First-principles data

Calculations on the neutral Sc_K defect (site 1 of 2) in K₃ScCl₆ (R-3) (30-atom supercell) with DFT (PBEsol) yield a total magnetic moment per cell of 2 Bohr magnetons and a largest atomic spin magnetic moment of 0.634 Bohr magnetons.
With r2SCAN meta-GGA, we obtain for a neutral Cu interstitial in CuGa5 (I4/mcm) (24-atom cell) a N(E) within ~0.4 eV of EF of 0.317 states/eV per atom.
With BEEF-vdW, we obtain for the neutral Vac_O defect (site 2 of 3) in Ruddlesden–Popper Sr₂LaMn₂O₇ (pure-element reservoirs, 48-atom supercell) (remark: doubtful: it includes the strain energy of another functional's geometry) a formation energy of 4.73 eV.
Calculations on the Fe_Hg defect in Cu₂HgSiS₄ (Pmn2₁) (1/4 substitution) with r2SCAN+rVV10 yield a substitution energy E_sub of -0.49 eV.